Simulation summary

Within DFT-r2SCAN, the (001) surface of BaPbCo2Fe2F12 [Cc] (remark: may be polar) is found to have a γ_surf of 0.47 J/m2.
Within DFT-r2SCAN, the (40-1) face of Hf₃TiWC₄ [Cm, no. 8] is found to have a γ_surf of 1.93 J/m2.
The (110) surface of Lu4Rh7Ge6 [Im-3m] was studied in DFT-r2SCAN, where its γ_surf equals 1.83 J/m2.
The (210) face of LaMnTi₂O₆ [P4₂/nmc, no. 137] was studied in DFT-r2SCAN, where its γ_surf equals 1.46 J/m2.